First-principles data

According to HSE06, a Ge vacancy near the SiO2/strained Si0.5Ge0.5(001) interface (in-plane lattice parameter of Si) (3.3 Å from interface 2 on the Si0.5Ge0.5 side, at a site with 2 Ge and 2 Si nearest neighbours) (remark: one site in one model; a nearby site is lower; a lower state of another sort isn't counted; not converged with the cell's size; this method missed its lab check) has a transition level above valence band of Si0.5Ge0.5 (0/-1) of 0.08 eV, a transition level below conduction band of Si0.5Ge0.5 (0/-1) of 0.66 eV, a transition level above valence band of amorphous SiO2 (0/-1) of 4.76 eV and a transition level below conduction band of amorphous SiO2 (0/-1) of 2.71 eV.